Simulation summary

- CsAuS [Cmcm, #63], P(S), 1 in 8: r2SCAN (remark: doubtful) theoretical max. energy gap near EF 1.269 eV
- CsNaPo [P4/nmm]: LDA theoretical smallest direct gap 1.472 eV
- CoPd₃ [P4/mmm, #123]: HSE06 D(E) averaged from about 0.4 eV below to about 0.4 eV above EF 0.322 states/eV per atom, spin polarisation of the electronic states near the Fermi level -25.40 %, largest atomic spin magnetic moment 2.442 μB [measured: CoPd3 (phase not stated): ordered moment 2 μB (for Co, neutron diffraction)]
- Ru₂Co₃ [C2/m, #12], (1 0 0) surface, 3.6 Å film: HSE06 D(E) averaged from about 0.2 eV below to about 0.2 eV above EF 0.325 states/eV per atom, spin polarisation of the electronic states near the Fermi level -23.36 %, largest atomic spin magnetic moment 2.253 μB